The etch step HF(g) → F (on 3 Cu) + H (on 3 Cu) (HF breaking its H-F bond) on bare Cu(111) (0.88 nm² cell) was studied in r2SCAN+rVV10, where its interatomic F-H distance in the activated complex (bond cleaved by the reaction) equals 1.32 angstrom and its lower limit of the imaginary vibrational frequency at the transition state equals 1213 cm-1.